{"formula": "La6As2Te3S", "sg": "C2/m", "xc": "r²SCAN+rVV10", "ε2^inter(3 eV)": 5.4, "ε2^inter(5 eV)": 8.3}